Computed values

HSE06 predicts that the W interstitial (W_i) in hexagonal gallium(III) nitride (charge +1, spin 1/2, about Cs symmetry, nucleus: Ga with 2 N at 1.87 to 1.89 Å and 1 W at 2.34 Å, 2.34 Å from the atom with the most spin, mean of 2 alike) has a nuclear quadrupole coupling constant (NQCC) of gallium-69 of 99.6 MHz, a η of 0.10, a spin density integrated over the atom's Voronoi cell of 0.044 electrons, a s-projected spin magnetization within the atom's PAW sphere of 0.005 electrons, a p contribution to the site's PAW-sphere spin magnetisation of 0.014 electrons and a d-projected spin magnetization within the atom's PAW sphere of 0.010 electrons. PBEsol on HSE06 geometries gives the Be–Ti complex (Be_Ga–Ti_Ga) in β-gallium(III) oxide (charge +1, spin 1/2, on the Ga site with 4 O at a mean 1.84 Å and the Ga site with 6 O at a mean 2.00 Å, about Cs symmetry, nucleus: Ga with 6 O at 1.91 to 2.10 Å, 2.1 Å from the atom with the most spin, mean of 2 alike) a nuclear quadrupole coupling constant (NQCC) of gallium-69 of 16.2 MHz and a spin density integrated over the atom's Voronoi cell of -0.006 electrons.